DFT results

PBEsol gives NiAs-type RhBi [P63/mmc] a logarithmic mean energy of the phonons that couple, with spin-orbit coupling of 8.3 meV, a London penetration depth without defects, with spin-orbit coupling of 48 nm, a coherence length without defects, with spin-orbit coupling of 97 nm, a spread of the superconducting gap over the Fermi surface, with spin-orbit coupling of 52 % and a product of λ and the phonons' mean square energy, with spin-orbit coupling of 125 meV².